{"compound": "a free-standing (111) film of 5 cation layers cut from polar orthorhombic (Pca21) Hf0.5Zr0.5O2", "system": "polar axis c, Hf and Zr in alternate planes, with 2 × (OH⁻ added on the positive face and H⁺ added on the negative face) per 45 Å² cell", "method": "one-shot HSE06 on r2SCAN+rVV10 orbitals and geometries", "remark": "not checked against measurements; sensitive to the arrangement of H; the k-mesh can miss a band edge", "electron affinity (from the bulk band edge, polarization's positive face) [eV]": 0.66, "electron affinity (from the bulk band edge, polarization's negative face) [eV]": 0.61}
{"compound": "free-standing TiO2(100) thin film (rutile, P42/mnm, 6 cation layers)", "system": "2×2 cell, with 5 HF taken up on each face per 54 Å² cell", "method": "one-shot HSE06 on r2SCAN+rVV10 orbitals and geometries", "remark": "not checked against measurements; some molecules are loosely bound and turn easily; sensitive to the arrangement of H; one-shot gaps come out too wide in this compound; the k-mesh can miss a band edge", "electron affinity (from the bulk band edge, mean of both faces) [eV]": 4.04}
{"compound": "unsupported 8-cation-layer (101) slab cleaved from ferroelectric o-HfO2 (Pca21)", "system": "polar axis c, at -1.5% biaxial strain, bare", "method": "r2SCAN+rVV10", "remark": "not checked against measurements; it may have no barrier to the lower form; only metastable; the k-mesh can miss a band edge", "electron affinity (from the bulk band edge, polarization's positive face) [eV]": 0.44, "electron affinity (from the bulk band edge, polarization's negative face) [eV]": 3.30}